Crystal	System	Method	Remark	Result
amorphous Si3N4 with 4.3 NH2 and 4.3 NH per nm²	reaction N-H* + Mo(NtBu)2(NMe2)2 → N-Mo(NtBu)2(NMe2)* + HNMe2 (Mo(NtBu)2(NMe2)2 = bis(tert-butylimido)bis(dimethylamido)molybdenum), 2.33 nm² cell, gas at 10 Pa	transition-state theory on optB88-vdW//r2SCAN+rVV10	r2SCAN+rVV10 missed its lab check on sticking probabilities; its edge-sharing tetrahedra may be unusually reactive; one patch of a glass that a learned potential made; the slab has a lower form	log₁₀ of the net reaction rate per surface site (s⁻¹) at 150 °C, side reactions ignored 1.2; log₁₀ of the net reaction rate per surface site (s⁻¹) at 250 °C, side reactions ignored 0.1; log₁₀ of the net reaction rate per surface site (s⁻¹) at 350 °C, side reactions ignored -0.8; log₁₀ of the net reaction rate per surface site (s⁻¹) at 450 °C, side reactions ignored -1.3
methylated amorphous SiO2 (a model of SiOCH), with 2.8 Si-CH3 and 1.4 OH per nm², carrying the product of Ru(chd)(CO)3 → Ru(chd)(CO)2* + CO	reaction Ru(chd)(CO)2* + H2 → Ru(chd)(CO)(H2)* + CO, 1.45 nm² surface unit cell, gas-phase pressure of 10 Pa	transition-state theory on rev-vdW-DF2//r2SCAN+rVV10	not checked against measurements; an approximate top, which may be no true saddle; an unconfirmed saddle; one patch of a glass that a learned potential made; the slab may have a lower form; with estimated vibrations	log₁₀ of the net reaction rate per surface site (s⁻¹) at 150 °C, side reactions ignored -14.9; log₁₀ of the net reaction rate per surface site (s⁻¹) at 250 °C, side reactions ignored -11.5; log₁₀ of the net reaction rate per surface site (s⁻¹) at 350 °C, side reactions ignored -9.3; log₁₀ of the net reaction rate per surface site (s⁻¹) at 450 °C, side reactions ignored -7.8
amorphous HfO2 with 6.7 OH/nm²	reaction O-H* + Hf(NMe2)4 → O-Hf(NMe2)3* + HNMe2 (Hf(NMe2)4 = tetrakis(dimethylamido)hafnium) at a full inhibitor layer of butanethiol (bound by BuSH + OH* → C4H9S* + H2O; 3.3 per nm²), 1.19 nm² surface unit cell, gas-phase pressure of 10 Pa	transition-state theory on optB88-vdW//r2SCAN+rVV10	not checked against measurements; no saddle was found; one patch of a glass that a learned potential made; the products lie above the transition state; with estimated vibrations	log₁₀ of the net reaction rate per surface site (s⁻¹) at 150 °C, side reactions ignored 0.8; log₁₀ of the net reaction rate per surface site (s⁻¹) at 250 °C, side reactions ignored -0.8; log₁₀ of the net reaction rate per surface site (s⁻¹) at 350 °C, side reactions ignored -1.8
bare Co(0001) surface	reaction Ru(tmm)(CO)3 → C7H5O3Ru* + H* (by C-H scission; Ru(tmm)(CO)3 = tricarbonyl(trimethylenemethane)ruthenium) at a full inhibitor layer of ethanol (bound by EtOH → C2H5O* + ½ H2; 5.4 per nm²), 1.47 nm² surface unit cell, gas-phase pressure of 10 Pa	transition-state theory on r2SCAN+rVV10	not checked against measurements; an unconfirmed saddle; assumes that the H is carried off; the inhibitors move aside, over an unknown barrier; with estimated vibrations	log₁₀ of the net reaction rate per surface site (s⁻¹) at 150 °C, side reactions ignored -12.0; log₁₀ of the net reaction rate per surface site (s⁻¹) at 250 °C, side reactions ignored -10.0; log₁₀ of the net reaction rate per surface site (s⁻¹) at 350 °C, side reactions ignored -8.7